First-principles data

According to HSE06, an O atom (bonded to 2 Zn at 1.97 to 2.29 Å and 2 In at 2.14 to 2.21 Å; 2.6 Å from the defect's centre; 3.2 Å into the amorphous In3GaZn2O8 from the interface) at an O vacancy (charge 0; 5.2 Å into the amorphous In3GaZn2O8 from the interface) in a stack of non-crystalline Al2O3 layer over a non-crystalline In3GaZn2O8 underlayer (remark: one small model of the interface) has an intrinsic-atomic-orbital (IAO) charge of O (ground state) of -1.06 e.

At the HSE06 level, an O atom (bonded to 1 Si at 1.67 Å and 1 Al at 1.85 Å with an angle of 134°; 3.7 Å from the defect's centre; 0.2 Å into the amorphous Al2O3 from the interface) at interstitial H (charge -1; 0.9 Å into the Si from the interface) in a stack of Al2O3 film on the Si(001) substrate (remark: one small model of the interface) shows an intrinsic-atomic-orbital (IAO) charge of O (ground state) of -0.89 e.

According to HSE06, an O atom (bonded to 2 Si at 1.60 Å with an angle of 156°; 3.2 Å from the defect's centre; 4.6 Å into the amorphous SiO2 from the other interface) at an O dangling bond (backed by one Si) with Cl in place of the O (charge 0; 5.5 Å into the amorphous SiO2 from the interface) in a stack of atomistic model 3 of SiO2 on the (001) surface of silicon (remark: one small model of the interface) has an intrinsic-atomic-orbital (IAO) charge of O (ground state) of -0.92 e.

At the HSE06 level, an O atom (bonded to 1 Al at 1.72 Å and 2 Zn at 1.89 to 1.90 Å; bonded to the added Zn; 0.3 Å into the amorphous InGaZn4O7 from the interface) at Zn on Al's site (charge -1; 0.2 Å into the amorphous InGaZn4O7 from the interface) in a stack of non-crystalline Al2O3 layer over a non-crystalline InGaZn4O7 underlayer (remark: one small model of the interface) shows an intrinsic-atomic-orbital (IAO) charge of O (ground state) of -1.20 e.

According to HSE06, an O atom (bonded to 3 Ga at 1.83 to 1.93 Å; 5.0 Å from the defect's centre; 5.7 Å into the β-Ga2O3 from the interface) at an O vacancy with added 2 H (charge +2; 2.4 Å into the β-Ga2O3 from the interface) in a stack of non-crystalline Al2O3 on the (-201) plane of beta-phase Ga2O3 (remark: one small model of the interface; the glass has partly ordered) has an intrinsic-atomic-orbital (IAO) charge of O (ground state) of -0.75 e.

At the HSE06 level, an O atom (bonded to 1 Cl at 1.73 Å, 1 Si at 1.76 Å and 1 Ga at 2.15 Å; bonded to the added Cl; 1.3 Å into the amorphous SiO2 from the interface at the Ga face (0001) of GaN) at a Ga dangling bond (backed by three N) with added Cl (charge +2; 0.1 Å into the amorphous SiO2 from the interface at the Ga face (0001) of GaN) in a stack of SiO2 on the polar faces of GaN (remark: one small model of the interface; the passivant doesn't stay bonded at the defect; the defect has rebonded away from its first site) shows an intrinsic-atomic-orbital (IAO) charge of O (ground state) of -0.63 e.

According to HSE06, an O atom (bonded to 1 Si at 1.64 Å and 1 Hf at 2.02 Å with an angle of 140°; 4.0 Å from the defect's centre; 0.8 Å into the amorphous HfO2 from the interface) at a Si dangling bond (backed by three Si) with N in place of the Si (charge 0; 1.2 Å into the Si from the interface) in a stack of HfO2 film on the Si(001) substrate (remark: one small model of the interface) has an intrinsic-atomic-orbital (IAO) charge of O (ground state) of -0.86 e.

At the HSE06 level, an O atom (bonded to 1 Zn at 1.91 Å and 2 In at 2.10 to 2.23 Å; 2.7 Å from the defect's centre; 1.5 Å into the amorphous InGaZnO4 from the interface) at Cu on Ga's site with added H (charge 0; spin moment 1 μB; 3.6 Å into the amorphous InGaZnO4 from the interface) in a stack of amorphous SiO2 on amorphous InGaZnO4 (model 2) (remark: one small model of the interface; a lower structure may be missing) shows an intrinsic-atomic-orbital (IAO) charge of O (ground state) of -1.04 e.